Computed values

We ran SCAN+rVV10 on Y2AsO2 in I4/mmm, tetragonal and found that its formation energy per atom is -3.0 eV/atom. When Rb2SO2F4 in I4/mmm, tetragonal is calculated with SevenNet-0 (machine-learned potential), the compression modulus is 16 GPa. When Cs2TeBr4I2 in I4/mmm, tetragonal is calculated with LDA, the atomic volume is 36 Å³ per atom. When Co4SbAs3S4 in P1, triclinic is calculated with optB88-vdW+U, the electron band mass is 1.87 m0.